{"formula": "SnO2 in non-crystalline form", "case": "one Ne atom", "xc": "PBE0-D3(BJ) on r²SCAN+rVV10 geometries", "remark": "not checked against measurements; a learned potential made the glass", "solution energy at the lowest site (from the free gas, negative if bound, median over 5 cells) [eV]": 0.60}
{"formula": "2H-AlN", "case": "C_N–S_N center, charge 0, atom: C with 4 Al at 1.87 to 1.89 Å, part of the defect", "xc": "PBEsol ΔSCF on r²SCAN geometries", "remark": "such values missed their lab check", "core-level C 1s binding-energy shift (relative to C on N's site at charge -1) [eV]": 0.56}
{"formula": "BN", "sg": "F-43m", "case": "interstitial Fe, charge -1, 1 unpaired electron, no free-carrier scattering, 1e20 defects/cm³", "xc": "PBEsol (partly with r²SCAN force constants) + T-matrix and Boltzmann transport", "remark": "the same calculation in r2SCAN missed its lab check on dopants that give free carriers; the defect's scattering is probably a little low; leaves out scattering by the defect's spin or reorientation; may not be converged in the phonon mesh; from a small supercell, whose images affect the defect strongly; sensitive to a small gap between the defect's levels", "lattice thermal conductivity at 200 K [W/(m K)]": 302, "lattice thermal conductivity at 400 K [W/(m K)]": 197, "lattice thermal conductivity at 600 K [W/(m K)]": 181}
{"formula": "Ga on Hf's site near the interface of amorphous HfO2 on amorphous InGa3Zn2O8", "case": "1.9 Å into the amorphous HfO2 from interface 1, at a site bonded to 6 O", "xc": "HISS", "remark": "one site in one model; involves a charge at which the stack's own anions bond to each other; not converged with the cell's size; the same calculation in HSE06 missed its lab check", "effective correlation energy U (charge 0) [eV]": -0.94}
{"formula": "gas-phase intermediate on the protolysis route from W(OH)3Br2 + H2O to W(OH)4Br + HBr", "case": "doublet, whose only reacting bonds are the old H-O and the new W-O", "xc": "r²SCAN-D4//ωB97X-D3(BJ)", "remark": "not checked against measurements; strong spin-orbit coupling is left out", "enthalpy at 298 K relative to the separated reactants [kJ/mol]": -32.2}
{"formula": "clean Rh(111) single-crystal surface", "case": "ordered monolayer of the phosphonic acid C18H39O3P (R-PO(OH)2 → RPO3H* + ½ H2, R = octadecyl)", "xc": "r²SCAN+rVV10 on rev-vdW-DF2 geometries", "remark": "this kind of calculation missed its lab check", "packing density with the lowest energy per molecule (out of 3.22, 4.02 and 4.6) [molecules/nm²]": 4.02}
{"formula": "cubic GaP", "case": "Cd_Ga–H_i center, charge -1, spin 1/2, about C3v symmetry, nucleus: P with 1 H at 1.51 Å, 3 Ga at 2.35 to 2.36 Å and 1 Cd at 2.68 Å, 1.51 Å from the atom with the most spin", "xc": "r²SCAN on HSE06 geometries", "remark": "this charge is never the stable one", "net spin on the atom (in its Voronoi cell) [electrons]": 0.117}
{"formula": "Ni2Al3", "sg": "P-3m1", "case": "Pt migration by the vacancy mechanism, on Al's site, paired with a vacancy of Al, rich limits set by the pure elements or spontaneous vacancies, ignoring other compounds", "xc": "optB86b-vdW on r²SCAN geometries", "remark": "the same calculation in r2SCAN missed its lab check; an upper bound; diffusion in real samples may be far faster", "activation energy of diffusion with equilibrium vacancies (Ni-rich) [eV]": 2.82, "activation energy of diffusion with equilibrium vacancies (Al-rich) [eV]": 3.85}
{"formula": "(0001) surface of ruthenium with every fcc hollow occupied by one hydrogen atom", "case": "C atom (in C12H31MoN4, which has no bond to the surface; bonded to 3 H and N; C-N 1.45 Å) of reacted Mo(NtBu)2(NMe2)2 (turned into C12H31MoN4 (with H from the slab, with no bond to the surface)), adsorbed at a surface density of 0.63 × 10¹⁴ per cm²", "xc": "PBEsol ΔSCF on r²SCAN+rVV10 geometries", "remark": "its lab check passed, but had no case like this; other products may be lower; a charge-transfer final state, so the main line may lie higher", "core-level C 1s binding energy (from the Fermi level, calibrated to one measured line) [eV]": 285.82}
{"formula": "cubic ordered AlSb0.125As0.875", "sg": "F-43m, #216", "case": "point defect Ag_i, ordered alloy", "xc": "r²SCAN with HSE06 band edges + a hydrogenic model with r²SCAN's band mass", "remark": "a lower state may be missing; less sure for a partly filled d or f shell", "transition level above valence band (+1/0) [eV]": 1.62, "transition level below conduction band (+1/0) [eV]": 0.03}
{"formula": "interstitial O2 in an amorphous In–Ga–Zn oxide with atomic ratio In:Ga:Zn = 1:2:1", "xc": "DD-PBE0", "remark": "a learned potential made the glass; not checked against measurements; it may sooner change its charge at most sites; a lower hop is often missed; one hop doesn't show how mobile it is; the sites that gave a value needn't be typical", "standard deviation over sites beside voids of the lowest single-hop barrier (charge 0, O2 moves to another place) [eV]": 1.04}
{"formula": "am-Ga2O3", "case": "Ga atom (bonded to 5 O; 3.41 Å from the defect) at interstitial H (charge -1; as H on metal; nearest metals Ga at 1.5 Å, Ga at 2.6 Å, Ga at 3.4 Å, Ga at 3.4 Å and Ga at 3.5 Å)", "xc": "r²SCAN", "remark": "not checked against measurements; a learned potential made the glass; usually not the lowest form at this charge; without the cell's charged background, about 0.2 eV higher per unit of positive charge; with the core hole its sign may differ", "initial-state Ga 1s binding-energy shift (relative to its element's mean in the defect-free film) [eV]": 0.19, "initial-state Ga 1s binding-energy shift (relative to the same atom without the defect) [eV]": -0.07}
{"formula": "cubic Au", "sg": "Fm-3m, #225", "case": "substrate-free layer, 0.71 nm thick, parallel to the (111) plane, 3 atomic planes, ordered array of 6.8 N adatoms per nm² on the upper surface, at 300 K, current flow in the [10-1] direction", "xc": "PBEsol on rescaled r²SCAN geometries", "remark": "not checked against measurements", "ballistic conductance per width (Fermi level shifted by -0.2 eV) [G₀/nm]": 4.65, "ballistic conductance per width (Fermi level shifted by -0.1 eV) [G₀/nm]": 4.92, "ballistic conductance per width (Fermi level shifted by +0.1 eV) [G₀/nm]": 4.55, "ballistic conductance per width (Fermi level shifted by +0.2 eV) [G₀/nm]": 3.75}
{"formula": "vacant O site in amorphous In–Ga oxide (In:Ga = 3:1)", "case": "averaged over sites", "xc": "r²SCAN + transition-state theory", "remark": "a learned potential made the glass; not checked against measurements; leaves out hops that are too fast for the theory, which lowers the mean", "log10 of the lowest-barrier hop's rate per second (charge +2, the vacancy moves, at 100 °C)": 5.9}
{"formula": "amorphous Ga-Zn oxide (Ga:Zn = 5:1)", "case": "O atom (bonded to 4 Ga at 1.88 to 2.04 Å), defect-free, quenched sample 3", "xc": "LAK on r²SCAN geometries", "remark": "such values missed their lab check; a learned potential made the glass; the sign means little, as η is near 1", "quadrupole coupling C_Q of ¹⁷O [MHz]": 2.62}
{"formula": "SiMe3Cl adsorbed on bare tetragonal W2N(001), of the β-Mo2N type", "case": "intact molecule, surface coverage 0.68 nm^-2", "xc": "r²SCAN+rVV10", "remark": "the surface is metastable, as it has a lower form; at best metastable, as a reacted form is lower in r2SCAN+rVV10", "shortest bond from adsorbate Cl to surface W [Å]": 2.62, "largest change in Si-Cl bond length on adsorption [Å]": 0.057, "largest change in C-H bond length on adsorption [Å]": 0.017}
{"formula": "Cl-substituted ZnTe (F-43m, 1.56% Cl occupancy on the Te site, 2.8×10²⁰ cm⁻³)", "case": "neutral dopants in a periodic supercell, lattice constants fixed at the undoped r2SCAN+rVV10 values, without SOC", "xc": "r²SCAN", "remark": "the same calculation in HSE06 missed its lab check", "theoretical change in the band gap on doping (between the host-like band edges) [eV]": -0.180}
{"formula": "reconstructed bare monoclinic HfO2(001), then sulfur-substituted (S for O, 0.9 per 100 Å²)", "case": "recoil ejection of HfS from the surface, 21.61 eV recoil along the outward surface normal applied to HfS as a unit, bridging ligands included, 5 Hf-O and 2 S-Hf surface bonds, Hf 0.88 Å beneath the topmost atom, 1.06 nm² supercell, T = 0 K, single MD trajectory, fragment taken as the kicked atoms with any ligands carried along, less any that detached", "xc": "r²SCAN molecular dynamics", "rise of the departing fragment (at 118.75 fs) [Å]": 3.53, "rise of the departing fragment (at 155.43 fs) [Å]": 4.01, "rise of the departing fragment (at 198.06 fs) [Å]": 4.51, "rise of the departing fragment (at 242.65 fs) [Å]": 5.03}
{"formula": "interstitial O in amorphous In-Ga-Zn-O with an In:Ga:Zn atomic ratio of 2:1:2", "case": "site hosting a peroxide (O₂²⁻) unit at defect charge 0, one O lying 1.94 and 1.95 Å from two Zn atoms, the other 1.90 Å from Ga and 2.10 Å from Zn", "xc": "HSE06 (relaxed in HSE06)", "remark": "a learned potential made the glass; not checked against measurements, and a related check on crystals missed; one site in one model; includes a lasting rearrangement of the glass", "transition level above valence band (0/-2) [eV]": 1.56}
{"formula": "α-Al2O3", "case": "Ca_Al–Cu_i center, charge -1, spin 1/2, about C3 symmetry, nucleus: Ca with 9 O at 2.04 to 2.80 Å, part of the defect, 2.7 Å from the atom with the most spin", "xc": "DD-PBE0 on HSE06 geometries", "remark": "this charge is never the stable one; the isotropic part lacks core polarization", "isotropic ⁴³Ca hyperfine coupling a [MHz]": -0.74, "axial ⁴³Ca hyperfine coupling b (A∥ = a + 2b) [MHz]": -0.09}
{"formula": "first intermediate in the aqueous cleavage of the Si-Si bond of SiH3-SiH3 (a cluster model of silicon) by water", "case": "4 further explicit waters, in pure water, associative path; at this point: adduct", "xc": "B3LYP-D4/C-PCM", "Si-Si distance (bond to the leaving group) [Å]": 2.353, "Si-O distance (new bond) [Å]": 1.939, "angle between the new bond and the bond to the leaving group [degrees]": 92}
{"formula": "am-In2O3", "case": "O atom (bonded to 3 In; 2.75 Å from the defect) (the higher in coupling of 2 such) at interstitial H (charge -1; as H on metal; nearest metals In at 2.1 Å, In at 2.2 Å, In at 2.4 Å, In at 2.5 Å and In at 3.2 Å)", "xc": "HSE06 on r²SCAN geometries", "remark": "such values missed their lab check; a learned potential made the glass; usually not the lowest form at this charge; includes a lasting rearrangement of the glass", "quadrupole coupling C_Q of ¹⁷O [MHz]": 6.05}
{"formula": "amorphous indium gallium zinc oxide with an atomic ratio of In:Ga:Zn = 1:1:4", "case": "O atom (bonded to 2 In and 2 Zn; 3.00 Å from the defect) (the lower in coupling of 2 such) at an O vacancy holding one H (charge +1; as H on metal; the missing O was bonded to 2 In and 2 Zn; nearest metals In at 1.9 Å, Zn at 2.0 Å, Zn at 2.2 Å, In at 3.0 Å and Ga at 3.0 Å)", "xc": "HSE06 on r²SCAN geometries", "remark": "such values missed their lab check; a learned potential made the glass", "quadrupole coupling C_Q of ¹⁷O [MHz]": -4.22}
{"formula": "TaF5 adsorbate on Al-terminated Al3Ta(110) bearing 17.9 Ta atoms nm⁻²", "case": "surface cell area 1.4 nm²", "xc": "rev-vdW-DF2", "remark": "an adsorbed state may be short-lived; it may split as it lands", "shortest bond from adsorbate Ta to surface Ta [Å]": 2.88, "shortest bond from adsorbate F to surface Ta [Å]": 2.07, "longest Ta-F bond length within the adsorbate [Å]": 2.17}
{"formula": "initially bare Cu(111), then modified (added H: 1.5 per nm²)", "case": "recoil ejection of CuH from the surface, kick along the outward normal to the group CuH as a whole with ligands that it shared with its neighbours, which has 9 Cu-Cu and 2 H-Cu bonds to the surface and whose Cu lies 0.96 Å below the highest atom, 0.66 nm² cell at 0 K", "xc": "r²SCAN", "mean length of its Cu-Cu bonds to the surface (before the kick) [Å]": 2.53, "mean length of its H-Cu bonds to the surface (before the kick) [Å]": 1.73, "Cu-H bond length within the group (before the kick) [Å]": 1.74, "total Bader charge of the group (before the kick) [e]": -0.20, "Bader charge of the kicked Cu (before the kick) [e]": 0.07, "mean Bader charge of the Cu bonded to it (before the kick) [e]": 0.01}
{"formula": "(101)-oriented α-cristobalite SiO2 with surface concentrations of 2.4 × 10¹⁴ OSi(CH3)3/cm² and 2.4 × 10¹⁴ OH/cm²", "case": "O atom (in a molecule with no bond to the surface; bonded to C and Si; one of 3 alike) of intact adsorbed Si(nPr)(OMe)3, adsorbed at a surface density of 0.61 × 10¹⁴ per cm²", "xc": "HSE06 ΔSCF on r²SCAN+rVV10 geometries", "remark": "not checked against measurements; one of several forms of this termination", "core-level O 1s binding-energy shift (relative to O bonded to C and Si in gaseous Si(nPr)(OMe)3) [eV]": -0.42}
{"formula": "[Ta(H3SiO4)2(OH)4]⁻ anion in water", "case": "octahedral, singlet, ligand bound by 2 O, protonated at O ×6; ligand, in any protonation state: silicate", "xc": "B3LYP-D4/C-PCM with 12 explicit outer waters", "mean bond length from Ta to the ligand's O [Å]": 2.018, "mean bond length from Ta to hydroxide [Å]": 1.993, "number of hydrogen bonds donated to the outer waters": 7, "number of hydrogen bonds accepted from the outer waters": 6}
{"formula": "hydroxylated hexagonal La2O3(0001), with 10.0 OH per nm²", "case": "C atom (in C6H17N2OZr; bonded to 3 H and C; one of 2 alike) of the adsorbed product of the step O-Zr(NEtMe)3* + H2O → O-Zr(NEtMe)2(OH)* + HNEtMe (earlier: Zr(NEtMe)4 binds at O-H and loses NEtMe as HNEtMe), coverage 0.83 per nm²", "xc": "PBEsol ΔSCF on r²SCAN+rVV10 geometries", "remark": "not checked against measurements; one of several forms of this termination; the surface is metastable, as it has a lower form; the product may have lower forms; a little less sure, as it converged slowly", "core-level C 1s binding-energy shift (relative to C bonded to 3 H and C in gaseous Zr(NEtMe)4) [eV]": -1.18}
{"formula": "cubic Ru-Ti compound RuTi", "sg": "Pm-3m, #221", "case": "Fe diffusing by the vacancy mechanism, on the Ru sublattice, in a pair with one Ru vacancy", "xc": "r²SCAN", "remark": "not checked against measurements", "solute-vacancy binding energy (positive if they attract) [eV]": 0.04}
{"formula": "the reaction Si2H6* → SiH3SiH2* + H* on Si-terminated tetragonal WSi2(112) precovered with 6.4 Br per nm²", "case": "1.24 nm² cell", "xc": "harmonic transition-state theory on r²SCAN+rVV10//rev-vdW-DF2", "remark": "the same calculation in rev-vdW-DF2 missed its lab check on clean surfaces' barriers; the surface itself rearranges; the layer has a lower arrangement that the search missed; the saddle has no imaginary mode on a rigid slab; the saddle is mainly another motion than the bond's breaking", "log10 of the forward rate constant in s⁻¹ (200 °C)": 1.1, "log10 of the forward rate constant in s⁻¹ (300 °C)": 2.9, "log10 of the forward rate constant in s⁻¹ (400 °C)": 4.2}
{"formula": "N on Si's site near the interface of Si2N2O on Si(001)", "case": "3.9 Å into the Si from interface 1", "xc": "r²SCAN", "remark": "one site in one model; one charge is only metastable; the same calculation in HSE06 missed its lab check", "transition level above valence band of Si (+1/0) [eV]": -0.56}
{"formula": "P_1 on Ti(0001)", "xc": "transition-state theory on RPBE with PBEsol's prefactor", "remark": "the same calculation in r2SCAN+rVV10 missed its lab check on barriers; only a scale, as the barrier is under 3 kT", "rate per path of hopping in the easiest direction (250 °C) [s⁻¹]": 6.1e+11, "rate per path of hopping in the easiest direction (400 °C) [s⁻¹]": 1.1e+12}